DFT results

Compound & Symmetry & System & Method & Remark & Result \\
\hline
tetragonal TbMn$_2$B$_2$ & I4/mmm & - & PBEsol & not the ground state & formation energy -0.40 eV/atom \\
Cs2GeCl5Br & I4mm & - & r2SCAN & - & volume 31.6 Å³/atom \\
tetragonal Mg$_3$Zn$_2$O$_5$ & I4/mmm & at 12 GPa & HSE06 & - & calculated band gap 4.39 eV \\
tetragonal ZrRhPtIn & I$\bar{4}$m2 & - & LDA & - & formation energy -0.81 eV/atom \\